Within r2SCAN + spin-orbit coupling, NiRhIr6 intermetallic (space group P4/mmm) is found to have a MCA constant of -1.05 MJ/m³ and a magnetocrystalline anisotropy energy of -0.72 meV per magnetic atom. Sr13Ca2 (space group P-1) was studied in r²SCAN, where its DOS at EF equals 0.40 per eV per atom and its unrenormalized Sommerfeld coefficient γ0 equals 14.2 mJ/(mol K²).